Calculated properties

## TaAl<sub>2</sub> intermetallic [Pmmn]
DFT (r2SCAN) results
resistivity at 300 K: 14.4 μΩ cm

## HfZr3P2 [I4mm]
DFT (r2SCAN) results
resistivity at 300 K: 38.3 μΩ cm

## titanium carbide (Ti<sub>2</sub>C) [P-31m], in the unit cell of W<sub>2</sub>C
DFT-PBEsol results
remark: doubtful
resistivity at 300 K: 257.2 μΩ cm

## PtAu<sub>2</sub> intermetallic [P-3m1]
DFT-PBEsol results
resistivity at 300 K: 3.4 μΩ cm